Calculated properties

Formula  Symmetry  Case  Method  Atomic volume [Å3/atom]
tetragonal ZnY$_2$GeN$_4$  I$\bar{4}$2m, No. 121  -  r2SCAN meta-GGA  14.8
Ti2Pt3Ni3  Pmmm  +1% uniaxial strain along [010]  r2SCAN meta-GGA  13.4
TiZrO4  C2/m  -  r2SCAN meta-GGA  13.4
orthorhombic AgAuBi$_8$  C222, No. 21  -  BEEF-vdW  32.0
Sr3Mg3SeTeS4  C2  -  BEEF-vdW  25.1
Cu2CoS3  Pmmn  +0.5% uniaxial strain along [001]  PET-MAD-S 1.6 (machine-learned potential)  17.3
cubic UNi$_4$Zn  F$\bar{4}$3m, No. 216  biaxially strained by +0.8% in the (001) plane  LDA+SOC  12.6
rhombohedral Pb$_3$CdSnTe$_5$  R3m, No. 160  R3m ordered phase, 29% dissimilar pairs  r2SCAN meta-GGA  32.9
tetragonal CaAl$_2$S$_4$  I422, No. 97  -0.8% [100] uniaxial strain  PET-OMAD-S (machine-learned potential)  21.1
rhombohedral CdGa$_2$O$_4$  R3m, No. 160  -  HSE06 hybrid DFT  11.4
monoclinic Sc$_2$CoSiGe  C2/m, No. 12  -  SevenNet-l3i5 (machine-learned potential)  16.6
tetragonal AgInGeSe$_4$  I$\bar{4}$, No. 82  -  WC  25.9